## Sr₂Sc₃InO₈ (Cm), under biaxial strain of +2.25% in the (100) plane
SevenNet-0 (machine-learned potential) results
strain energy Es: 9.012 meV per atom
avg. in-plane stress (+ = tension): 4.780 GPa

## Ba₂InPO₆ (Fm-3m), under biaxial strain of +2.25% in the (001) plane
r2SCAN results
strain energy Es: 10.17 meV per atom
avg. in-plane stress (+ = tension): 5.600 GPa

## ordered PbS₀.₅Se₀.₅ (C2/m), under biaxial strain of -3% in the (001) plane
HSE12s results
strain energy Es: 17.80 meV per atom
avg. in-plane stress (+ = tension): -3.554 GPa

## cristobalite-type PNO (I2₁2₁2₁), +2% equibiaxial strain in (010), other strain components zero
PBEsol results
strain energy Es: 4.798 meV per atom
avg. in-plane stress (+ = tension): 3.379 GPa

## tetragonal AgInSe₂, uniaxially strained by -4.5% along [110], zero transverse strain
r2SCAN results
strain energy Es: 13.55 meV per atom
axial stress under uniaxial loading (tensile positive): -3.467 GPa

## YRuCu (Imma), +2% equibiaxial strain in (001), other strain components zero
PET-OMat-S (machine-learned potential) results
strain energy Es: 11.40 meV per atom
avg. in-plane stress (+ = tension): 5.065 GPa

## Na₃TeF (Pm-3m), under biaxial strain of -0.8% in the (001) plane
PBEsol results
strain energy Es: 0.674 meV per atom
avg. in-plane stress (+ = tension): -0.584 GPa

## monoclinic HfO₂ (P2₁/c), [100] axis strained uniaxially by -3.6%
r2SCAN results
strain energy Es: 11.30 meV per atom
axial stress under uniaxial loading (tensile positive): -8.184 GPa

## AlBAs2 (R3m), -2% biaxial strain in the (0001) plane
PBEsol results
strain energy Es: 9.435 meV per atom
avg. in-plane stress (+ = tension): -4.132 GPa

## zinc-blende GaN (F-43m), under biaxial strain of -2% in the (110) plane
PBEsol results
strain energy Es: 11.84 meV per atom
avg. in-plane stress (+ = tension): -8.346 GPa

## CdPb2S3 (Immm), -1.6% biaxial strain in the (001) plane
SevenNet-l3i5 (machine-learned potential) results
strain energy Es: 4.011 meV per atom
avg. in-plane stress (+ = tension): -1.632 GPa

## chalcopyrite MgSiAs2 (I-42d), +1.5% biaxial strain in the (001) plane
SevenNet-l3i5+D3(BJ) (machine-learned potential) results
strain energy Es: 1.751 meV per atom
avg. in-plane stress (+ = tension): 0.809 GPa

## RaMgPH (P3m1), under biaxial strain of -0.5% in the (0001) plane
PBEsol results
strain energy Es: 0.412 meV per atom
avg. in-plane stress (+ = tension): -0.565 GPa

## Ba₃SrTa₂O₉ (P-3m1), under biaxial strain of +2.4% in the (10-10) plane
TM results
strain energy Es: 9.243 meV per atom
avg. in-plane stress (+ = tension): 4.013 GPa

## chalcopyrite CuGaTe₂, uniaxially strained by +1.5% along [001], zero transverse strain
r2SCAN results
strain energy Es: 1.504 meV per atom
axial stress under uniaxial loading (tensile positive): 1.160 GPa

## HfFe5 (F-43m), +3.6% uniaxial strain along [110], other dimensions held
PET-OMat-S (machine-learned potential) results
strain energy Es: 12.65 meV per atom
axial stress under uniaxial loading (tensile positive): 8.549 GPa

## Ag₂CdPbS₂Se₂ (Fmm2), under +1.2% shear between [100] and [010]
HSE06 results
strain energy Es: 0.091 meV per atom
shear stress τ: 0.090 GPa

## InGa₃PAs₃ (R3m), uniaxially strained by +3% along [1-100], zero transverse strain
PBEsol results
strain energy Es: 7.691 meV per atom
axial stress under uniaxial loading (tensile positive): 3.451 GPa

## ZnTiN₂ (I-42d), under +3.38% shear between [001] and [100]
PET-OMAD-S (machine-learned potential) results
strain energy Es: 2.968 meV per atom
shear stress τ: 2.452 GPa

## beta-cristobalite SiO₂ (I-42d), +4.5% equibiaxial strain in (100), other strain components zero
PET-MAD-S 1.6+D3(BJ) (machine-learned potential) results
strain energy Es: 22.00 meV per atom
avg. in-plane stress (+ = tension): 5.106 GPa

## Ba₂HgO₂Br₂ (C2/m), [001] axis strained uniaxially by -1.2%
SevenNet-l3i5+D3(BJ) (machine-learned potential) results
strain energy Es: 0.479 meV per atom
axial stress under uniaxial loading (tensile positive): -0.479 GPa

## ZnS (P6₃mc), [1-100] axis strained uniaxially by -0.5%
PBEsol results
strain energy Es: 0.150 meV per atom
axial stress under uniaxial loading (tensile positive): -0.502 GPa

## tetragonal WO₃ (P4/nmm), under +1.5% shear between [001] and [110]
r2SCAN results
strain energy Es: 0.594 meV per atom
shear stress τ: 0.910 GPa

## MgCdSe2 (P-4m2), -0.75% biaxial strain in the (100) plane
PBEsol results
strain energy Es: 0.695 meV per atom
avg. in-plane stress (+ = tension): -0.546 GPa

## Al₃PAs₂ (I-4m2), under biaxial strain of +2% in the (001) plane
PET-MAD-S 1.6 (machine-learned potential) results
strain energy Es: 5.889 meV per atom
avg. in-plane stress (+ = tension): 2.099 GPa

## delafossite CuInO₂ (R-3m), under +3.6% shear between [11-20] and [1-100]
PET-MAD-S 1.6 (machine-learned potential) results
strain energy Es: 2.682 meV per atom
shear stress τ: 1.776 GPa

## SrMg₂Bi₂ (I4/mmm), +2% equibiaxial strain in (001), other strain components zero
r2SCAN results
strain energy Es: 6.503 meV per atom
avg. in-plane stress (+ = tension): 1.603 GPa

## Rb₂GeF₄Br₂ (I4/mmm), +2.25% equibiaxial strain in (100), other strain components zero
PBEsol results
strain energy Es: 2.548 meV per atom
avg. in-plane stress (+ = tension): 0.688 GPa

## MgBi2O6 (P42/mnm), +3% uniaxial strain along [001], other dimensions held
PBEsol results
strain energy Es: 9.400 meV per atom
axial stress under uniaxial loading (tensile positive): 7.577 GPa

## Rb₂ZrCl₂Br₄ (C2/m), [010] axis strained uniaxially by -2%
PBEsol results
strain energy Es: 1.033 meV per atom
axial stress under uniaxial loading (tensile positive): -0.543 GPa

## LaPdGe2Si (I4mm), -2% biaxial strain in the (100) plane
PBEsol results
remark: doubtful
strain energy Es: 6.417 meV per atom

## RbBrF₂ (R-3m), under biaxial strain of -2.25% in the (0001) plane
SevenNet-l3i5 (machine-learned potential) results
strain energy Es: 1.215 meV per atom
avg. in-plane stress (+ = tension): -0.185 GPa